Computed values

compound; space group; functional; net spin moment [μ_B/atom]
ZrMo3N6; P6_3/mcm, #193; r²SCAN; 0.0
Mn(SCN)2; C2/m, #12; r2SCAN+rVV10; 0.0
Mg5Tl2In12Si5Sb4P20; C2, #5; r²SCAN; 0.0
Mg4Mo6O15; Fmm2, #42; r²SCAN; 0.0
Ga2O3; P63/mmc; r²SCAN; 0.0
Hf3GeB4; P-6m2, #187; GGA-PBEsol; 0.0
LiNiCuSi; F-43m, #216; r²SCAN; 0.0
MgZn3As3; Imm2; r²SCAN; 0.0
Bi4Sb3Cl21; R3; r2SCAN+rVV10; 0.0
ScHf4TaSi4; P4/mnc, #128; r²SCAN; 0.0
TiTa2O7; P-1, #2; HSE; 0.0
Zr30BeIn4CBi18; P31m, #157; DFT-LDA; 0.0
Ti5CuAl3; P6_3/mcm, #193; r²SCAN; 0.0
Li4C24O15N4H24Te; P1; r2SCAN+D4; 0.0
CsPt2Ge; P6_3/mmc, #194; r²SCAN; 0.0
Ti3Sn2B4; P-3m1, #164; r²SCAN; 0.0
NiHfS2; P3m1, #156; r²SCAN; 0.0
Lu2MgZrN4; I4/mmm, #139; r²SCAN; 0.0
CdIn3O5F; I212121; r2SCAN+rVV10; 0.0
Rb4Nb4SbO6(B2O5)3(BO3); P1, #1; r²SCAN; 0.0
GeO; P2_12_12_1, #19; r²SCAN; 0.0
LiReN2; P6_3/mmc, #194; r²SCAN; 0.0
HfTiV4Mo2O20; P1, #1; r²SCAN; 0.0
CaHgO2; R-3m, #166; HSE; 0.0
Cs3BiO3; P2_13, #198; r²SCAN; 0.0
Zn35SnTe36; P3m1, #156; r2SCAN+rVV10; 0.0
HfZrN2IBr; Pm; r²SCAN; 0.0
Zr2CdC; P6_3/mmc, #194; r²SCAN; 0.0
Na2Ti2SbO3(PO4)3; P-1, #2; r²SCAN; 0.0
HgIn2Se4; I-42m, #121; r2SCAN+rVV10; 0.0
La3ScSb5; P6_3/mcm, #193; r2SCAN+rVV10; 0.0
Hg13Se2; C2/m; r²SCAN; 0.0